Computed values

InGaZnO4 quenched into the amorphous state at 270 K ps⁻¹, O atom (bonded to 1 Ga and 3 Zn; 2.56 Å from the defect) at an O vacancy (charge +2; the missing O was bonded to 1 In, 1 Ga and 1 Zn; nearest metals Zn at 1.7 Å, In at 2.1 Å, Ga at 2.9 Å, Zn at 3.2 Å and Zn at 3.5 Å) by DFT-r2SCAN (remark: such values missed their lab check; a learned potential made the glass; includes a lasting rearrangement of the glass) -> C_Q(¹⁷O) 1.36 MHz, η (EFG) 0.72